Computed values

Na$_{5}$Cr$_{2}$Nb$_{3}$O$_{10}$ (P$\bar{6}$m2) was studied in r²SCAN, where its volume equals 10.7 Å³/atom. Within r2SCAN+rVV10, YSeBr (Pmmn) is found to have a density of 4.48 g/cm³ and a cohesive energy of 5.02 eV/atom.